Computed values

[GGA-PBEsol] LaYO3 in P3m1: modulus of rigidity (Hill average) = 40.02 GPa, Young's modulus E in the Hill approximation = 109.1 GPa, elastic constant C11 = 225.0 GPa, elastic constant C12 = 144.8 GPa, elastic constant C13 = 89.97 GPa
[GGA-PBEsol] tetragonal Ni3Co2Si10 in I4/mmm, #139, external pressure of 6 GPa: density of states within about 0.4 eV of the Fermi energy = 0.164 states/eV per atom
[PET-MAD-S 1.6 (machine-learned potential)] MgAlSe2I in P2/m, +3.6% shear strain between [001] and [010]: strain-induced change in total energy = 1.485 meV atom⁻¹, shear component of the stress tensor = 0.477 GPa
[GGA-PBE] rhombohedral NbSiC2 in R3m, #160: volume = 12.4 A^3/atom
[GGA-PBE] hexagonal WSiC2 in P63mc, #186, +1.5% axial strain in the [11-20] direction: unit-cell parameter a = 3.112 Å, c-axis lattice parameter = 11.23 Å, mass density = 8.243 g cm⁻³, ⟨d_NN⟩ = 1.943 Å, shortest W–neighbor distance in the first coordination shell = 2.037 Å, maximum distance from W to its first-shell neighbors = 2.135 Å
[GGA-PBE] orthorhombic GaCa in Cmcm, #63: density of states within about 0.2 eV of the Fermi energy = 0.529 states/eV per atom, direction-averaged ω_p = 4.067 eV, ρ × λ (directional average) = 17.83 10⁻¹⁶ Ω m²
[r2SCAN meta-GGA] tetragonal TiPbO2S in P4mm, #99: orientationally averaged effective hole mass (harmonic average) = 0.517 m_e
[HSE06@PBE] monoclinic GeZrO4 in P21/m, #11, ε = +2% along [010], all other strain components zero: theoretical E_g^dir = 5.810 eV